First-principles data

Formula; Case; Theory; Remark; log10 of the equilibrium fractional coverage by the intact molecule at 250 °C, ignoring reactions
amorphous SiO2 with 4.1 OH per nm²; "RuO4 adsorbed on a full inhibitor layer of butanoic acid (bound by nPrCOOH + OH* → C4H7O2* + H2O; 3.4 per nm²), less one molecule per cell,, 1.45 nm² cell, gas at 10 Pa"; transition-state theory on optB88-vdW//r2SCAN+rVV10; "not checked against measurements; one patch of a glass that a learned potential made; the slab has a lower form; with estimated vibrations"; -6.7